Simulation summary

formula	case	method	remark	Si 2p core-level shift relative to the same atom in the defect-free structure [eV]
atomistic model 2 of SiO2 on the (001) surface of silicon	Si atom (bonded to 3 O at 1.62 to 1.64 Å and 1 Si at 2.53 Å; 1.2 Å from the defect's centre; 3.2 Å into the amorphous SiO2 from the interface) at an O vacancy (charge 0; 2.5 Å into the amorphous SiO2 from the interface) in a stack	HSE06 ΔSCF	atoms' shifts narrowly missed their lab check; one small model of the interface; the frozen core made Si's shifts 12% too large in test molecules	-0.64